First-principles data

We ran HSE06 hybrid DFT on Rb3USb3Se8 (space group R-3m) and found that its calculated band gap is 1.45 eV.